Calculated properties

Calculations on Ca on Ga's site next to Ca on Ga's site in wurtzite GaN [P63mc] (charge -1, spin 1/2, about Cs symmetry, nucleus: Ga with 4 N at 1.94 to 1.95 Å, 4.49 Å from the atom with the most spin, mean of 2 alike) with DFT-HSE06 (remark: the isotropic part lacks core polarization) yield an A_iso(⁶⁹Ga) of -3.20 MHz and a Ga-69 dipolar hyperfine constant A_dip (A∥ = A_iso + 2A_dip) of 0.23 MHz.

Calculations on Sr on Ga's site in beta-Ga2O3 [C2/m] (charge 0, spin 1/2, on the Ga site with 6 O at a mean 2.00 Å, about C1 symmetry, nucleus: Ga with 6 O at 1.93 to 2.09 Å, 2.09 Å from the atom with the most spin) with DFT-HSE06 (remark: a lower, rearranged state exists; the isotropic part lacks core polarization) yield an A_iso(⁶⁹Ga) of -32.3 MHz and a Ga-69 dipolar hyperfine constant A_dip (A∥ = A_iso + 2A_dip) of 0.49 MHz.